When Al₃Ru₃W₂ (P-6m2) is calculated with hybrid DFT (HSE06) (remark: doubtful), the density of states within about 0.2 eV of the Fermi level is 0.465 states/eV per atom. When Al₃Rh (C2/c) is calculated with HISS, the density of states within about 0.2 eV of the Fermi level is 0.222 states/eV per atom. We ran hybrid DFT (HSE06) on Ga₂Co₃Sr (P6/mmm) and found that its density of states within about 0.2 eV of the Fermi level is 0.206 states/eV per atom, its spin polarisation near the Fermi level is 84.90 % and its largest spin moment on one atom is 1.878 μB. We ran r²SCAN+SOC on Rh₂ScCa (P4/mmm) (remark: doubtful) and found that its density of states within about 0.2 eV of the Fermi level is 0.391 states/eV per atom and its mean Fermi velocity is 6.539 10⁵ m/s. We ran vdW-DF-C09 on CaLuNi2As2 (P-3m1) and found that its density of states within about 0.2 eV of the Fermi level is 0.497 states/eV per atom. When ErPdSb (F-43m) is calculated with DFT (r2SCAN), the density of states within about 0.2 eV of the Fermi level is 2.457 states/eV per atom, the mean Fermi velocity is 0.373 10⁵ m/s, the spin polarisation near the Fermi level is -96.55 % and the largest spin moment on one atom is 2.846 μB. When SiGe₄C (P3m1) (under 4.5 GPa pressure) is calculated with r²SCAN+D3(BJ), the density of states within about 0.2 eV of the Fermi level is 0.070 states/eV per atom. When La4Cu3Zn (P4/mmm) (at 8 GPa) is calculated with r²SCAN+SOC, the density of states within about 0.2 eV of the Fermi level is 0.893 states/eV per atom. When Cu3AlNi2 (P3m1) (on the lattice of Ru3AlNi2) is calculated with PBEsol+SOC, the density of states within about 0.2 eV of the Fermi level is 0.806 states/eV per atom, the largest spin moment on one atom is 0.335 μB and the largest orbital moment on one atom, in size is 0.049 μB. We ran DFT (PBEsol) on Au₂Ag₂CaSrSi₄ (C222) (lattice parameters set to SrCaAg₂Cu₂Si₄ values) and found that its density of states within about 0.2 eV of the Fermi level is 0.261 states/eV per atom. We ran DFT-LDA on La₂Ge₂Te (R-3m) and found that its density of states within about 0.2 eV of the Fermi level is 0.392 states/eV per atom. We ran WC on ZnPt₃CaSr (R3m) (under 5 GPa pressure) and found that its density of states within about 0.2 eV of the Fermi level is 0.271 states/eV per atom. We ran DFT-LDA on InNb₆Mo (Pm-3) (remark: doubtful) and found that its density of states within about 0.2 eV of the Fermi level is 0.766 states/eV per atom. We ran DFT-LDA on Sn₂Cu₂Ca (C2/m) (-1.5% uniaxial deformation along [001], cell otherwise fixed) and found that its density of states within about 0.2 eV of the Fermi level is 0.368 states/eV per atom. We ran hybrid DFT (HSE06) on SnCGeSi₅ (Pmm2) and found that its density of states within about 0.2 eV of the Fermi level is 0.048 states/eV per atom. When IrPdSi (F-43m) is calculated with DFT (PBEsol), the density of states within about 0.2 eV of the Fermi level is 0.350 states/eV per atom, the mean Fermi velocity is 8.509 10⁵ m/s, the shear modulus (Hill average) is 84.27 GPa, the Young's modulus (Hill average) is 225.6 GPa, the elastic constant C11 is 419.4 GPa and the elastic constant C12 is 139.8 GPa. We ran DFT (PBEsol) on Mo₂Ti₃ (R-3m) and found that its density of states within about 0.2 eV of the Fermi level is 1.274 states/eV per atom, its shear modulus (Hill average) is 56.47 GPa, its Young's modulus (Hill average) is 151.9 GPa, its elastic constant C11 is 240.2 GPa, its elastic constant C12 is 141.8 GPa and its elastic constant C13 is 110.1 GPa. When CoIr₂Ba (R3m) is calculated with HISS, the density of states within about 0.2 eV of the Fermi level is 0.244 states/eV per atom, the spin polarisation near the Fermi level is -14.14 % and the largest spin moment on one atom is 2.045 μB. When LaCuAl2Ga (I4mm) (-3% biaxial strain in the (001) plane) is calculated with DFT (r2SCAN), the density of states within about 0.2 eV of the Fermi level is 0.254 states/eV per atom, the energy relative to the unstrained cell is 14.51 meV/atom and the mean in-plane stress, positive in tension is -4.096 GPa. When SnAl₃Co₄ (P4/mmm) is calculated with PBEsol+SOC, the density of states within about 0.2 eV of the Fermi level is 0.549 states/eV per atom. We ran vdW-DF-cx on TaMgF₆ (Fm-3m) and found that its density of states within about 0.2 eV of the Fermi level is 1.666 states/eV per atom. We ran vdW-DF-cx on Al₂La₆O (Fm-3m) and found that its density of states within about 0.2 eV of the Fermi level is 1.016 states/eV per atom. When Cu₃Ba₂S₅ (Cmmm) is calculated with DFT (r2SCAN), the density of states within about 0.2 eV of the Fermi level is 0.320 states/eV per atom. When AgInSe2 (R-3m) is calculated with r²SCAN+D3(BJ), the density of states within about 0.2 eV of the Fermi level is 0.220 states/eV per atom and the mean Fermi velocity is 3.600 10⁵ m/s.